Crystal; System; Method; Remark; Hf 4f7/2 binding energy (referenced to the vacuum level of the adsorbate-free surface, calibrated to one measured line) [eV]
amorphous HfO2 with 6.7 OH per nm²; "surface Hf atom (bonded to 6 O, and to O of the adsorbate; 2.3 Å below the adsorbate-free surface's top heavy atom; one of 2 alike) beside intact adsorbed butanal, coverage 0.84 per nm²"; r²SCAN ΔSCF on r²SCAN+rVV10 geometries; "its lab check passed, but had no case like this; one small patch, and a learned potential made the glass; its calibration, in a metal, may not carry over; a bond of the surface opens; less sure for a transition metal in a compound"; 21.00